Crystal & Method & Remark & Energy relative to the R3m structure [meV/atom] \\
\hline
wurtzite SiC & PW91 & doubtful: it includes the strain energy of another functional's geometry & 3.60 \\